Calculated properties

Within TASK, interstitial H near the interface of amorphous HfO2 on amorphous SiO2 (0.5 Å into the amorphous SiO2 from interface 2, bonded to 1 O at charge +1, bonded to 1 Si at charge -1) (remark: one site in one model; the same calculation in HSE06 missed its lab check) is found to have a +1/-1 CTL referenced to the VBM of amorphous HfO₂ of 3.63 eV. Within HSE06, interstitial-type H defect near the boundary of non-crystalline HfO₂ on non-crystalline Al₂O₃ (d = 4.5 Å from interface 2 into a-HfO₂, bonding: 1 O (q = +1), 2 Hf (q = -1)) (remark: one site in one model; a metastable level; the H stays a proton, with its electrons on the stack's own atoms; not converged with the cell's size; this method missed its lab check) is found to have a 0/-1 CTL referenced to the VBM of amorphous HfO₂ of 2.10 eV, an E_c − E(0/-1), amorphous HfO₂ of 3.46 eV, a 0/-1 CTL referenced to the VBM of amorphous Al₂O₃ of 1.84 eV and an E_c − E(0/-1), amorphous Al₂O₃ of 3.60 eV.